NiBe (No. 221), relaxed using the r2SCAN functional / DFT-PBEsol (remark: the lattice has imaginary phonons at 295 K in one or more functionals) / ⟨v_F⟩ 6.22 ×10⁵ m/s
Ag3O (No. 162), relaxed using the r2SCAN functional / DFT-r2SCAN (remark: it has a gap, or nearly one, in some functional, so may be no metal) / ⟨v_F⟩ 3.99 ×10⁵ m/s
LuCuSn (No. 194), relaxed using the r2SCAN functional / LAK / ⟨v_F⟩ 6.49 ×10⁵ m/s
NbVP (No. 62), geometry optimized at the r²SCAN level, axis convention b < a < c / DFT-PBEsol / ⟨v_F⟩ 3.75 ×10⁵ m/s
C15 LaRh2 (Fd-3m), r2SCAN structure / DFT-HSE06 / ⟨v_F⟩ 6.04 ×10⁵ m/s
LaTe3 (No. 63), r2SCAN-optimized geometry with lattice parameters a < c < b / r²SCAN+SOC (remark: without dispersion, so weakly bound layers or chains may lie too far apart) / ⟨v_F⟩ 14.1 ×10⁵ m/s
CaSi2 (I41/amd), r2SCAN structure / DFT-PBEsol / ⟨v_F⟩ 7.19 ×10⁵ m/s
LiYCu2P2 (P-3m1), r2SCAN structure / r²SCAN+SOC / ⟨v_F⟩ 6.28 ×10⁵ m/s
YNi2Al3 (No. 191), relaxed using the r2SCAN functional / r²SCAN+SOC / ⟨v_F⟩ 5.61 ×10⁵ m/s
dhcp La (P63/mmc), r2SCAN structure / r²SCAN+SOC (remark: the structure isn't fully relaxed; the lattice has imaginary phonons at 295 K in one or more functionals) / ⟨v_F⟩ 3.85 ×10⁵ m/s
LaPt4In (No. 216), relaxed using the r2SCAN functional / DFT-HSE06 / ⟨v_F⟩ 4.85 ×10⁵ m/s
SrIn2 (P63/mmc), r2SCAN structure / LAK / ⟨v_F⟩ 5.68 ×10⁵ m/s